First-principles data

The neutral Te_Bi defect in a sheet of BiSbTe₃ (cell size N_atoms = 35) was studied in LDA, where its work function equals 4.51 eV.
Within PBE, the neutral Nᵢ defect in Al₅Ga₂ (R-3m, no. 166) (28-atom supercell, Ga-rich conditions) is found to have a formation energy of -0.98 eV.
Within PBE, the (001) surface of ScAu2 (I4/mmm) (8.8 Å film) is found to have a density of states within about 0.2 eV of the Fermi level of 0.872 states/eV per atom.
Within PBE, the Ti_Nb defect in CrW₂NbP₂ (P4mm, no. 99) (1/4 substitution) is found to have a density of states within about 0.4 eV of the Fermi level of 0.533 states/eV per atom.
A 2D slab of ordered Sn₀.₅Ge₀.₅Se (Pmc2₁, no. 26) (number of layers: 2) was studied in rev-vdW-DF2 (remark: doubtful), where its ionization energy equals 4.26 eV.
a (010)-oriented ordered Ge₀.₅Si₀.₅O₂ surface (Pc, no. 7) (21.4 Å thin film) was studied in SevenNet-0 (machine-learned potential), where its surface energy equals 1.41 J/m².
The neutral Vac_Te defect (site 4 of 6) in a sheet of Bi₃SbTe₆ (cell size N_atoms = 20) was studied in PBE, where its electron affinity equals 4.37 eV.
The neutral P_Fe defect in a sheet of FePS₃ (cell size N_atoms = 30) was studied in PBEsol, where its work function equals 4.58 eV.
Within optB88-vdW, PtSSe (P2₁/m, no. 11) is found to have a formation energy of -0.44 eV per atom.
The (010) surface of HfTiO4 (P2/c) (11.2 Å film) was studied in MACE-MPA-0+D3(BJ) (machine-learned potential) (remark: doubtful: this method may have relaxed the cell to another structure than the given one), where its surface energy equals 0.80 J/m².
The Mn_Li defect in Sr₃LiSbO₆ (R-3c, no. 167) (1/4 substitution) was studied in PBE (remark: doubtful: the moment doesn't fit the electron count, so bands are partly filled on this k-mesh), where its net spin moment of the cell equals 4.561 μB and its largest spin moment on one atom equals 4.005 μB.
a (110)-oriented PdCdO₂ surface (Pmna, no. 53) (3.5 Å thin film) was studied in LDA, where its ionization energy equals 5.88 eV.
Within PET-OMat-S (machine-learned potential), CdZn₄S₃Se₂ (Cm, no. 8) is found to have a volume of 22.6 Å³ per atom.
The neutral Vac_S defect (site 2 of 6) in HgCd₂S₃ (P3m1, no. 156) (cell size N_atoms = 36) was studied in PBEsol, where its mean outward shift of the defect site's first shell of neighbours equals -0.332 Å and its largest shift of a host atom equals 0.783 Å.
A 2D slab of GeSb₂Se₄ (R3m, no. 160) (1-layer-thick film) was studied in vdW-DF-cx (remark: doubtful), where its ionization energy equals 5.67 eV.
Within PET-MAD-S 1.6 (machine-learned potential), Ga₃AlIn₂Sc₂N₈ (C2/m, no. 12) is found to have a formation energy of -0.74 eV per atom.
Within LDA, Sr2HfSnO6 (I4/m) (remark: doubtful: the cell and its end members may not have kept one structure) is found to have an energy of mixing from SrSnO3 and SrHfO3 in the I4/mcm structure of -17.26 meV/atom.
Within PBE+D3(BJ), a 2D slab of VOCl (Pmmn, no. 59) (1-layer-thick film) is found to have a work function of 5.17 eV.
The neutral Se_W defect in MoWSeTe₃ (P3m1, no. 156) (cell size N_atoms = 24) was studied in rev-vdW-DF2, where its calculated gap between filled and empty levels equals 0.000 eV.
A neutral Y vacancy in D019 YAl3 (P63/mmc) (24-atom cell, Al-rich) was studied in LDA (remark: doubtful: it includes the strain energy of another functional's geometry), where its formation energy equals 1.69 eV.
Within PBEsol, a (001)-oriented V₂Ta₃C₅ surface (Immm, no. 71) (15.3 Å thin film) is found to have a work function of 4.20 eV.
A 2D slab of MnOF (Pnma, no. 62) (1-layer-thick film) was studied in r2SCAN+rVV10, where its work function equals 7.07 eV.
Within PBE, Ni₂CoSi₆ (Immm, no. 71) is found to have a formation energy of -0.42 eV per atom.
Within LDA, a (11-20)-oriented Si₃Ge₂Sn surface (P3m1, no. 156) (4.0 Å layer with hydrogen surface passivation) (remark: doubtful: it includes the strain energy of another functional's geometry) is found to have a surface energy relative to the bulk and H2 molecules of 0.062 J/m².